RPBE//rev-vdW-DF2 predicts that Zn(C2H5)2F* + RuF4* → Ru(C2H5)F4* + Zn(C2H5)F* on Ru(0001) (remark: only an estimate, as no saddle converged) has an activation barrier with respect to the separately adsorbed reactants of 0.36 eV. r²SCAN+rVV10//rev-vdW-DF2 predicts that the surface step MoOCl$_{3}$* + B* → MoOCl$_{2}$* + BCl* on the (110) face of molybdenum (remark: the same calculation in rev-vdW-DF2 missed its lab check; only an estimate, as no saddle converged) has an activation barrier with respect to the separately adsorbed reactants of 1.31 eV.